PBE predicts that HfZr$_2$TiO$_8$ [P-4m2, No. 115] (pressure: 4 GPa) has a volumetric change of -2.397 %. PBEsol gives PbZrO2Se [P4/mmm] (at 5 GPa) a volumetric change of -4.287 %. PBEsol predicts that L11 NiCu [R-3m] (at 6 GPa) has a volumetric change of -2.790 %. PBE predicts that Ti2MoAlC2 [P63mc] (at 5 GPa) has a volumetric change of -2.571 %. PBEsol predicts that NaAsTe$_2$ [P4/mbm, No. 127] (pressure: 3 GPa) has a volumetric change of -10.56 %. PBEsol predicts that VMo$_4$Si$_{10}$ [I4/mmm, No. 139] (pressure: 7.5 GPa) has a volumetric change of -3.250 %. PBE predicts that WMoN$_2$ [P-3m1, No. 164] (pressure: 4 GPa) has a volumetric change of -1.075 %. PBEsol predicts that RuCoNiSi$_6$ [P3m1, No. 156] (pressure: 1.5 GPa) has a volumetric change of -0.842 %. rev-vdW-DF2 predicts that SnReSe$_4$ [P3m1, No. 156] (pressure: 2 GPa) has a volumetric change of -4.768 %. LDA gives La$_2$RuAlO$_6$ [P4/mmm, No. 123] (pressure: 16 GPa) a volumetric change of -5.958 %. r2SCAN+D3(BJ) predicts that Al$_2$B$_4$N$_5$P [P3m1, No. 156] (pressure: 6 GPa) has a volumetric change of -14.10 %. PBE gives RuNbN2 [P4/mmm] (at 9 GPa) a volumetric change of -2.729 %. PBEsol predicts that Sn$_3$SSe$_2$ [P-3m1, No. 164] (pressure: 1.5 GPa) has a volumetric change of -2.439 %. PBE predicts that Cu$_2$PbNP [P4/mmm, No. 123] (pressure: 2 GPa) has a volumetric change of -2.513 %. PBE+D3(BJ) gives PtSeTe [P3m1, No. 156] (pressure: 2 GPa) a volumetric change of -2.494 %. LDA gives Ca2TaSnO6 [P4/mmm] (at 5 GPa) a volumetric change of -2.776 %. rev-vdW-DF2 gives In$_4$C$_2$Ge [R3m, No. 160] (pressure: 4 GPa) a volumetric change of -6.979 %. PBEsol predicts that TiCrN$_2$ [R-3m, No. 166] (pressure: 4.5 GPa) has a volumetric change of -1.482 %. PBE predicts that InPS$_4$ [I-4, No. 82] (pressure: 2 GPa) has a volumetric change of -8.939 %. r2SCAN gives TiWCN [R3m] (at 3 GPa) a volumetric change of -0.928 %. PBEsol gives 8H-zinc sulfide (pressure: 4 GPa) a volumetric change of -4.471 %. PBEsol predicts that In$_3$Ga$_2$AlAsN$_5$ [P3m1, No. 156] (pressure: 4 GPa) has a volumetric change of -2.917 %. r2SCAN gives GaAlP2 [P-4m2] (at 1.5 GPa) a volumetric change of -1.607 %. PBE gives Si$_3$P$_4$ [P6$_3$/m, No. 176] (pressure: 1.5 GPa) a volumetric change of -1.886 %. r2SCAN predicts that Pb$_2$Sn$_2$Se$_3$S [I4/mmm, No. 139] (pressure: 1.5 GPa) has a volumetric change of -2.613 %. rVV10 gives Si$_2$CGe [P-6m2, No. 187] (pressure: 2 GPa) a volumetric change of -9.213 %. PBEsol gives ZrSiC$_2$ [P3m1, No. 156] (pressure: 6 GPa) a volumetric change of -3.322 %. PBE predicts that GeBiGaS$_4$ [I-4m2, No. 119] (pressure: 0.5 GPa) has a volumetric change of -0.993 %. PBEsol predicts that paraelectric lithium niobate (pressure: 5 GPa) has a volumetric change of -2.983 %. PBEsol predicts that Mn3CoCu2Al6 [P4/mmm] (at 20 GPa) has a volumetric change of -10.40 %. PBE+D3(BJ) predicts that ordered W0.5Mo0.5PBr [P-6m2, hexagonal] (under an applied pressure of 4 GPa) has a volumetric change of -4.671 %. r2SCAN predicts that HfSnSe$_4$ [P4/mmm, No. 123] (pressure: 2 GPa) has a volumetric change of -2.789 %.